According to DFT (r2SCAN), Ba₂CuPO [P2₁/m] has a me*[010] of 0.43 mₑ, an effective mass of electrons at an angle of 5° to [101] of 0.68 mₑ and an effective mass of electrons at an angle of 9° to [101̄] of 2.1 mₑ. At the r2SCAN+rVV10 level, C₁₂H₁₅ClN₂OS [P1̄] shows an effective mass of electrons at an angle of 5° to the crystallographic a axis of 6.5 mₑ and a conduction-band effective mass at 17° to the b direction of 25 mₑ.